A surface Ga atom (bonded to 3 O, and to O of the adsorbate; level with the adsorbate-free surface's top heavy atom) beside the adsorbed product of the step H2O → OH* + H* (H2O dissociates at a bond to H) on pristine (010) facet of β-phase Ga2O3 (coverage 0.73 × 10¹⁴ cm⁻²) was studied in PBEsol ΔSCF on r2SCAN+rVV10 geometries (remark: its lab check passed, but had no case like this; the surface is metastable, as it has a lower form; the product may have lower forms), where its Ga 2p3/2 relative binding energy (substrate line set to zero) equals 0.23 eV.

Within PBEsol ΔSCF on r2SCAN+rVV10 geometries, a surface Ga atom (bonded to 3 N, and to Cl of the adsorbate; 0.1 Å below the adsorbate-free surface's top heavy atom) beside reacted AlCl3 (split into AlCl2 (on Ga and N) and Cl (on Ga)) on GaN(10-10) (clean surface) (coverage 1.01 × 10¹⁴ cm⁻²) (remark: its lab check passed, but had no case like this; other products may be lower) is found to have a Ga 2p3/2 relative binding energy (substrate line set to zero) of 0.94 eV.